First-principles data

transition-state theory on HSE06-D3(BJ)//r²SCAN+rVV10 with a ωB97M-V cluster correction gives the etch step (*O)SiF3 + CF3(g) → *O• + SiF3(CF3)(g) (CF3• breaking the last Si-O back bond, from the Si side; once the site has reacted with 1 HF) on amorphous SiO₂ with 4.1×10¹⁴ F atoms/cm² (starting geometry around one Si atom: Si-F bonds of 1.56, 1.56 and 1.57 Å, Si-O bond of 1.60 Å, in a cell of 1.45 nm²) (remark: r2SCAN+rVV10 missed its lab check on barriers; one patch of a glass that a learned potential made; one site of one small amorphous model; semilocal DFT tends to lower or remove radicals' barriers; the products lie above the transition state; the surface is metastable, as it has a lower form) a log10 of the pseudo-first-order rate constant in s⁻¹ per free site, from the gas at 1 Torr and 25 °C of -42.9, a log10 of the pseudo-first-order rate constant in s⁻¹ per free site, from the gas at 1 Torr and 250 °C of -23.9, a log10 of the pseudo-first-order rate constant in s⁻¹ per free site, from the gas at 1 Torr and 600 °C of -13.5, a log10 of the rate coefficient in s⁻¹ for crossing the activation barrier from the adsorbed state, 25 °C of -36.1, a log10 of the rate coefficient in s⁻¹ for crossing the activation barrier from the adsorbed state, 250 °C of -15.7 and a log10 of the rate coefficient in s⁻¹ for crossing the activation barrier from the adsorbed state, 600 °C of -4.8.
transition-state theory on r²SCAN+rVV10 predicts that the etch step (*Ge)2(*GeH)Ge(OCH3) + HF(g) → (*Ge)2GeF(OCH3) + *GeH2 (HF breaking the Ge-Ge dimer bond) on H/Ge(100)-(2×1) with H-Ge-Ge-H dimers (simulation box with 1.28 nm² in-plane area) (remark: this method missed its lab check on barriers) has a common logarithm of the rate in s⁻¹ per empty site for crossing the barrier from the gas at 1 Torr and 25 °C of -11.8, a common logarithm of the rate in s⁻¹ per empty site for crossing the barrier from the gas at 1 Torr and 250 °C of -5.3, a common logarithm of the rate in s⁻¹ per empty site for crossing the barrier from the gas at 1 Torr and 600 °C of -1.7, a log₁₀[k(25 °C)/s⁻¹] for reaction from the adsorbed complex of -11.6, a log₁₀[k(250 °C)/s⁻¹] for reaction from the adsorbed complex of -1.0 and a log₁₀[k(600 °C)/s⁻¹] for reaction from the adsorbed complex of 4.7.